Computed values

(10-11)-oriented ilmenite-type sodium metaniobate surface in R-3, 8.9 Å film
functional: DFT (r2SCAN)
ionization potential (IP): 6.74 eV